crystal	system	functional	remark	reaction energy ΔE for the same dissociation step (most stable product found relative to the isolated reactants, possibly bonded differently than in the equation) [eV]
(101̄0)-oriented GaN with a clean surface	etch step Cl2(g) → Cl (on 1 Ga and 1 N) + Cl (on 1 Ga) (Cl2 breaking its Cl-Cl bond), 0.99 nm² cell	RPBE//r²SCAN+rVV10	not checked against measurements	-2.27
fluorinated rutile TiO₂(110) (5.2 terminal F/nm², 5.2 bridging F/nm²)	etch step *TiF + HF(g) → *TiF-F + H (on 1 O) (HF splitting its H-F bond), 1.15 nm² cell	rev-vdW-DF2//r²SCAN+rVV10	not checked against measurements; an adsorbed atom ends beneath the surface; other bonds change too; sensitive to the slab's thickness; the surface is metastable, as it has a lower form	0.07